| crystal | space group | system | theory | remark | result |
|---|---|---|---|---|---|
| CsRbAg2HfSe4 | P2, monoclinic | neutral Hf_Ag defect (site 2 of 2), calculated in a cell of 36 atoms | r2SCAN | - | total spin magnetic moment of the cell 1 Bohr magnetons; largest on-site spin moment 0.207 Bohr magnetons |
| Rb2MnBr4 | I4/mmm | Se substituting for Br (next to 1 Mn), 1 in 16 | LDA+U | - | total spin magnetic moment of the cell 1 Bohr magnetons; largest on-site spin moment 4.532 Bohr magnetons |
| Ti2Mo2S7Te | P3m1, trigonal | neutral V_S defect (site 4 of 7), calculated in a cell of 36 atoms | v2-sregTM | doubtful | total spin magnetic moment of the cell 2.148 Bohr magnetons |
| zirconium titanium oxide Zr3TiO8 | P-43m, cubic | Bi_Ti defect, 1 in every 4 substituted | vdW-DF-C09 | - | total spin magnetic moment of the cell 1 Bohr magnetons; largest on-site spin moment 0.188 Bohr magnetons |